Calculated properties

ZrHfO₄ (Pc), pair made of W incorporated on the Hf sublattice and Y incorporated on the Zr sublattice, polar orthorhombic phase, Hf and Zr in alternate (001) planes, charge -1, spin 1, about C1 symmetry, nucleus: Hf with 7 O at 2.03 to 2.26 Å, 3.48 Å from the atom with the most spin / DD-PBE0 on HSE06 geometries / N↑ − N↓ in the atom's Voronoi cell 0.003 electrons
zinc-blende GaP (F-43m), Si on Ga's site next to a vacancy of Ga, charge 0, spin 1, about Cs symmetry, nucleus: Ga with 4 P at 2.35 to 2.38 Å, 2.35 Å from the atom with the most spin, mean of 2 alike / PBEsol on HSE06 geometries / N↑ − N↓ in the atom's Voronoi cell 0.014 electrons
4H-SiC (P63mc), Nb on Si's site, 4H polytype, charge -1, spin 1, on the quasi-cubic site of Si, about C3v symmetry, nucleus: Si with 4 C at 1.85 to 1.91 Å, 3.3 Å from the atom with the most spin, mean of 3 alike / r2SCAN on HSE06 geometries / N↑ − N↓ in the atom's Voronoi cell 0.018 electrons
diamond (C), Be–vacancy pair, charge -1, spin 1/2, about Cs symmetry, nucleus: C with 3 C at 1.51 to 1.53 Å and 1 Be at 1.74 Å, 4.02 Å from the atom with the most spin / r2SCAN on HSE06 geometries / N↑ − N↓ in the atom's Voronoi cell 0.067 electrons
alpha-Al₂O₃ (R3̄c), pair made of Ge incorporated on the Al sublattice and Mg incorporated on the Al sublattice, charge +1, spin 1/2, about C1 symmetry, nucleus: Mg with 6 O at 1.93 to 2.11 Å, part of the defect, 2.01 Å from the atom with the most spin / HSE06 (remark: HSE06, which gave the structure, may spread the hole too far) / N↑ − N↓ in the atom's Voronoi cell 0.001 electrons / s contribution to the site's PAW-sphere spin magnetisation -0.001 electrons / integrated d spin density inside the atomic PAW sphere 0.001 electrons
baddeleyite-type HfO₂, Pb incorporated on the Hf sublattice, charge +1, spin 1/2, about C1 symmetry, nucleus: O with 3 Hf at 2.04 to 2.16 Å, 2.66 Å from the atom with the most spin / r2SCAN on HSE06 geometries / N↑ − N↓ in the atom's Voronoi cell 0.090 electrons
monoclinic ZrO2 (P21/c), Ta on Zr's site next to a vacancy of O, charge 0, spin 1/2, on the O site with 4 Zr at a mean 2.21 Å, about C1 symmetry, nucleus: Zr with 7 O at 2.05 to 2.27 Å, 3.42 Å from the atom with the most spin / PBEsol on HSE06 geometries / N↑ − N↓ in the atom's Voronoi cell 0.013 electrons
zircon-type ZrSiO₄, pair made of N incorporated on the O sublattice and N incorporated on the O sublattice, charge -1, spin 1/2, about C1 symmetry, nucleus: Si with 3 O at 1.62 to 1.63 Å and 1 N at 1.71 Å, 1.71 Å from the atom with the most spin / r2SCAN on HSE06 geometries (remark: this charge is never the stable one) / N↑ − N↓ in the atom's Voronoi cell 0.010 electrons